Simulation summary

## ZrTi2Se6 (C2/m), sheet, 2 layers
r2SCAN+D3(BJ)-ATM results
cleavage energy: 0.3 J/m2

## MoSSe (Pnnm), isolated sheet, N = 2 layers
rVV10 results
cleavage energy: 0.5 J/m2

## CaOCl (C2/m), isolated sheet, N = 2 layers
r2SCAN+D3(BJ) results
cleavage energy: 0.2 J/m2

## Hf2TiSe6 (P-31m), isolated sheet, N = 4 layers
r2SCAN+D3(BJ) results
cleavage energy: 0.4 J/m2

## LiO2Cl (P42/ncm), isolated sheet, thickness 1 layer
r2SCAN+D3(BJ) results
cleavage energy: 0.3 J/m2

## Ta5Te2 (I4/mmm), isolated sheet, thickness 1 layer
r2SCAN+D3(BJ) results
cleavage energy: 0.7 J/m2

## H3OBr (R3m), isolated sheet, N = 3 layers
r2SCAN+D3(BJ) results
cleavage energy: 0.2 J/m2

## GeSbSe (C2/m), sheet, 1 layer
MACE-MPA-0+D3(BJ) (machine-learned potential) results
cleavage energy: 0.4 J/m2

## AgGaP2Se6 (P-31c), isolated sheet, N = 2 layers
PET-OMat-S+D3(BJ) (machine-learned potential) results
cleavage energy: 0.3 J/m2

## PtSSe (Cm), sheet, 1 layer
HSE06+D3 results
cleavage energy: 0.3 J/m2

## Ni5SnSe2 (I4/mmm), isolated sheet, N = 2 layers
rVV10 results
cleavage energy: 0.6 J/m2

## ordered MoS1.4Se0.2Te0.4 (Cm), isolated sheet, N = 2 layers
r2SCAN+D3(BJ) results
cleavage energy: 0.5 J/m2